Within MACE-MPA-0 (machine-learned potential), Mn3FeSi4 (space group R3) (+2% [0001] uniaxial strain) is found to have a mean atomic volume of 11.7 Å3/atom.
Zr2Nb3C2N3 (space group R3m) ((11-20) in-plane biaxial strain of +2%) was studied in r2SCAN meta-GGA, where its mean atomic volume equals 11.9 Å3/atom.